rhombohedral CaCoSi2 [#166], (10-14) face / DFT-r2SCAN / surface energy σ: 1.1 J/m2
orthorhombic Nb2O5 [#59], (100) face / DFT-r2SCAN / surface energy σ: 0.8 J/m2
tetragonal RhZnAl2 [#139], (116) face / DFT-r2SCAN / surface energy σ: 1.1 J/m2
monoclinic TiV5C3 [#12], (001) face / r²SCAN+rVV10 / surface energy σ: 3.2 J/m2
rhombohedral GdCd7Zn8AsTe7Se8 [#160], (01-18) face / DFT-r2SCAN / surface energy σ: 0.4 J/m2
hexagonal TiWN2 [#187], (10-10) face / DFT-r2SCAN / surface energy σ: 2.7 J/m2
tetragonal HfCo2Si2 [#139], (001) face, without spin polarization / DFT-r2SCAN / surface energy σ: 2.2 J/m2
orthorhombic TiNbAl2 [#38], (100) face / DFT-r2SCAN / surface energy σ: 2.1 J/m2
tetragonal LiCuZnTe2 [#115], (114) face / DFT-r2SCAN / surface energy σ: 0.3 J/m2
Hf3Ti3Ru8Sn2 [Pm-3m], (321) surface / r²SCAN+rVV10 / surface energy σ: 2.9 J/m2
triclinic (N2O)(SO2F2)3 [#1], (100) face / r²SCAN+rVV10 / surface energy σ: 0.1 J/m2
Ca3Al2Te2O12 [I41/acd], (100) surface / DFT-r2SCAN / surface energy σ: 1.0 J/m2
rhombohedral ordered Ga0.5Al1.5O3 [#146], (2-1-13) face / r²SCAN+rVV10 / surface energy σ: 2.2 J/m2
orthorhombic BaV2WO6 [#38], (131) face / DFT-r2SCAN (remark: may be polar) / surface energy σ: 1.5 J/m2
orthorhombic InBF4 [#62], (201) face / r²SCAN+rVV10 / surface energy σ: 0.2 J/m2
monoclinic NaLi3TiTeSe3 [#4], (101) face / r²SCAN+rVV10 / surface energy σ: 0.3 J/m2
orthorhombic SnP2N4 [#35], (100) face / r²SCAN+rVV10 (remark: may be polar) / surface energy σ: 1.6 J/m2
hexagonal MgTa36Si17C18 [#187], (10-11) face / DFT-r2SCAN / surface energy σ: 2.3 J/m2
hexagonal Hf5CuSn3 [#193], (11-22) face / DFT-r2SCAN / surface energy σ: 1.6 J/m2
rhombohedral Lu2Mg7 [#160], (0001) face / DFT-r2SCAN / surface energy σ: 0.8 J/m2
tetragonal MgMnHfO4 [#91], (210) face / r²SCAN+U / surface energy σ: 1.5 J/m2
tetragonal Sc4Zr2Cu8Be12Zn3 [#139], (001) face / DFT-r2SCAN / surface energy σ: 1.8 J/m2
LiY7GeSi7 [Pmmn], (001) surface / DFT-r2SCAN / surface energy σ: 0.3 J/m2
orthorhombic Ta4V3WSi16 [#16], (101) face / DFT-r2SCAN / surface energy σ: 1.8 J/m2
orthorhombic GdSc22AlTe12S24 [#25], (021) face / r²SCAN+rVV10 / surface energy σ: 0.5 J/m2
triclinic Sr2La3In2TaO12 [#2], (-112) face / DFT-r2SCAN / surface energy σ: 0.9 J/m2
Cu3Au-type Pt3Sn, (211) face / DFT-PBEsol / surface energy σ: 1.7 J/m2
hexagonal TaVN2 [#187], (20-21) face / DFT-r2SCAN / surface energy σ: 2.9 J/m2
orthorhombic AgScSnSe4 [#74], (110) face / DFT-r2SCAN / surface energy σ: 0.4 J/m2
cubic Pt6CuGe [#225], (211) face / DFT-r2SCAN / surface energy σ: 1.7 J/m2
V3CrC4 [Pm-3m], (100) surface / DFT-r2SCAN / surface energy σ: 1.4 J/m2
hexagonal TiW4C5 [#194], (10-13) face / DFT-r2SCAN / surface energy σ: 3.6 J/m2